{"formula": "trigonal LaYIrO6", "sg": "P-31c", "case": "Ir-193 Mossbauer data", "xc": "r2SCAN meta-GGA", "Mössbauer quadrupole splitting of iridium [mm/s]": 0.05, "principal component of the electric field gradient at the iridium site [×10²¹ V/m²]": 0.27, "EFG asymmetry parameter η at the Ir site": 0.89}